{"formula": "otherwise clean Si(001)-2×1", "case": "reaction Cl* + H* → HCl(g) (recombinative desorption) at neighbouring atoms of two dimers in one row (Si-Cl and Si-H), 2.36 nm² cell", "xc": "RPBE//r2SCAN+rVV10", "remark": "not checked against measurements", "energy change of reaction, final state = separated products [eV]": 2.03}
{"formula": "amorphous HfO2 film surface with an areal OH density of 6.7/nm²", "case": "methanethiol adsorbed, at a gas pressure of 10 Pa, in a 1.19 nm² simulation cell", "xc": "transition-state theory on HSE06-D3(BJ)//r2SCAN+rVV10", "remark": "not checked against measurements; one patch of a glass that a learned potential made", "log₁₀ of the equilibrium fractional surface coverage of the undissociated molecule at 250 °C, reactions excluded": -3.8}
{"formula": "indium gallium zinc oxide (InGaZnO4)", "sg": "P2/m, monoclinic", "case": "Co-for-Ga substitution (CoGa), Ga and Zn ordered in rows, charge 0, spin 2, about Cs symmetry, nucleus: O with 1 Co at 1.91 Å, 2 Zn at 1.98 Å and 1 Ga at 2.10 Å, 1.91 Å from the atom with the most spin", "xc": "r2SCAN on HSE06 geometries", "remark": "in a test radical the isotropic part was over 25% off the all-electron value", "¹⁷O isotropic hyperfine coupling constant [MHz]": -17.9, "uniaxial hyperfine constant b of the oxygen-17 nucleus (A∥ = a + 2b) [MHz]": -3.98}
{"formula": "reaction Ni(acac)2(g) + 5 AlH(CH3)2(g) → NiAl3(s) + 2 AlH2(acac)(g) + 2/7 CH2CCHCCH(g) + 29/14 H2(g) + 60/7 CH3(g)", "case": "acac: acetylacetonate", "xc": "rev-vdW-DF2", "remark": "this method missed its lab check, putting depositions too far uphill", "reaction energy from total electronic energies [eV]": 10.46, "Gibbs reaction energy at 200 °C, all gases at 1 bar each [eV]": 5.67, "Gibbs reaction energy at 300 °C, all gases at 1 bar each [eV]": 4.86, "Gibbs reaction energy at 400 °C, all gases at 1 bar each [eV]": 4.06}
{"formula": "the gas-phase reaction TaCl5(NHMe2) → TaCl5 + HNMe2", "xc": "a collision-limit estimate on r2SCAN-D4//PBE0-D3(BJ)", "remark": "not checked against measurements", "log10 of the upper-bound first-order rate constant (s⁻¹) in the high-pressure limit at 200 °C": 5.8, "log10 of the upper-bound first-order rate constant (s⁻¹) in the high-pressure limit at 300 °C": 8.0, "log10 of the upper-bound first-order rate constant (s⁻¹) in the high-pressure limit at 400 °C": 9.6}
{"formula": "clean RuAl(110) surface", "case": "C atom (bonded to 2 C and 2 Co) of intact adsorbed dicobalt hexacarbonyl tert-butylacetylene, at a coverage of 1.00/nm²", "xc": "RPBE ΔSCF on r2SCAN+rVV10 geometries", "remark": "its lab check passed, but had no case like this; at best metastable, as a reacted form is lower", "C 1s core-level binding energy (CLBE, Fermi-level reference, aligned to one measured peak) [eV]": 283.74}
{"formula": "gaseous H3PO3", "case": "name: phosphonic acid", "xc": "binary-encounter-Bethe (BEB) theory on Hartree-Fock orbitals with an ωB97M-V threshold", "remark": "not checked against measurements", "peak total electron-impact ionisation cross-section [Å²]": 7.62, "electron energy E_max at peak ionization cross section [eV]": 94}
{"formula": "amorphous SiO2 bearing 4.1 silicon-bound CH3 groups per square nanometer", "case": "surface Si atom (bonded to 2 O and C, and to O of the adsorbate; 1.8 Å below the adsorbate-free surface's top heavy atom) beside reacted benzaldehyde (turned into C8H9O (with CH3 from the slab, on Si)), at a coverage of 0.69/nm²", "xc": "PBEsol ΔSCF on r2SCAN+rVV10 geometries", "remark": "its lab check passed, but had no case like this; one small patch, and a learned potential made the glass; other products may be lower", "Si 2p3/2 core ionization energy (relative to the vacuum level of the surface with no adsorbate, calibrated using one experimental peak) [eV]": 106.83, "Si 2p3/2 chemical shift referenced to the substrate's own Si 2p3/2 line [eV]": -1.00}
{"formula": "single Al atom on freestanding 1T-TiS2 monolayer with one S vacancy in the top S layer", "xc": "rev-vdW-DF2 on r2SCAN+rVV10 geometries", "remark": "the same calculation in r2SCAN+rVV10 missed its lab check", "energy at the penetration transition state, referenced to the free atom [eV]": -1.57, "energy of the penetration transition state referenced to the adatom on the pristine sheet [eV]": 1.71}
{"formula": "amorphous Ga-Zn oxide (Ga:Zn = 1:1)", "case": "Ga atom (bonded to 5 O; 2.83 Å from the defect) at an O vacancy holding one H (charge -1; as H on metal; the missing O was bonded to 2 Ga and 2 Zn; nearest metals Ga at 1.3 Å, Zn at 1.8 Å, Zn at 2.1 Å, Zn at 3.2 Å and Zn at 3.4 Å)", "xc": "HSE06 on r2SCAN geometries", "remark": "such values missed their lab check; a learned potential made the glass; metals trap two of the electrons, and in HSE06 such forms are almost never as stable as charge +1", "quadrupole interaction constant C_Q of the ⁷¹Ga nucleus [MHz]": -22.5}
{"formula": "amorphous mixed oxide of indium, gallium and zinc in the atomic proportions 5:1:3", "case": "O atom (neighbours In at 2.00 Å (which has 5 O), In at 2.04 Å (5 O), In at 2.09 Å (6 O); 2.96 Å from the defect) at an O vacancy (charge +1; the missing O was bonded to 3 In and 1 Zn; nearest metals Zn at 1.8 Å, In at 2.2 Å, In at 2.3 Å, In at 2.5 Å and In at 3.6 Å)", "xc": "DFT-r2SCAN", "remark": "not checked against measurements; a learned potential made the glass; it may ionize in a larger cell; this form is never the stable one in HSE06", "¹⁷O Fermi contact term [MHz]": -35.6, "oxygen-17 principal hyperfine parameter A of smallest magnitude [MHz]": -27.2, "principal ¹⁷O hyperfine coupling constant of intermediate magnitude [MHz]": -27.4, "largest-magnitude principal value of the ¹⁷O hyperfine tensor [MHz]": -52.3}
{"formula": "AlMe3 adsorbed on bare Ge(100), with buckled dimers (p(2×2))", "case": "0.78 intact molecules per nm²", "xc": "HSE06-D3//r2SCAN+rVV10", "remark": "the same calculation in r2SCAN+rVV10 missed its lab check; at best metastable, as a reacted form is lower in r2SCAN+rVV10", "adsorption energy referenced to half a gas-phase Al2Me6 dimer [eV]": -0.38}
{"formula": "3C-CSi", "case": "Au-for-C substitution (AuC), q = +3, without phonon-carrier scattering", "xc": "r2SCAN + T-matrix and Boltzmann transport", "remark": "this method missed its lab check on dopants that give free carriers; the defect's scattering is probably a little low", "κL at 300 K with 1 × 10¹⁷ defects/cm³ [W m-1 K-1]": 502, "phonon thermal conductivity at 300 K and a defect density of 1 × 10¹⁸ cm⁻³ [W m-1 K-1]": 483, "phononic thermal conductivity at 300 K with 1 × 10¹⁹ defects per cubic centimetre [W m-1 K-1]": 381, "lattice thermal conductivity at 300 K for a defect concentration of 1 × 10²⁰ cm⁻³ [W m-1 K-1]": 160}
{"formula": "Ir(CH3NC(CH2)NCH3) adsorbed on Si-terminated IrSi(011) (axes b < a < c)", "xc": "rev-vdW-DF2", "d_Ir–N of the adsorbed species [Å]": 2.11}
{"formula": "the gas-phase reaction AlMe2(OtBu) → AlMe2(OH) + Me2C=CH2", "xc": "transition-state theory on r2SCAN-D4//PBE0-D3(BJ)", "remark": "not checked against measurements", "log10 of the high-pressure-limit rate constant in s⁻¹ at 200 °C": -12.2, "log10 of the high-pressure-limit rate constant in s⁻¹ at 300 °C": -7.6, "log10 of the high-pressure-limit rate constant in s⁻¹ at 400 °C": -4.4}
{"formula": "CHCHCHCHCHO* → CHCHCCHCHO* + H* on Ru(0001)", "xc": "harmonic transition-state theory on optB88-vdW//rev-vdW-DF2", "remark": "the same calculation in rev-vdW-DF2 missed its lab check on barriers", "200 °C forward rate constant, log10(k/s⁻¹)": 10.5, "300 °C forward rate constant, log10(k/s⁻¹)": 11.0, "400 °C forward rate constant, log10(k/s⁻¹)": 11.3, "log10(k_rev/s⁻¹) at 300 °C, per site at unit coverages": 7.9}